Computed values

crystal, space group, method, energy of mixing from Be and Ti in the P63/mmc structure [meV/atom]
TiBe, Imma, PET-OMat-S (machine-learned potential), -104.8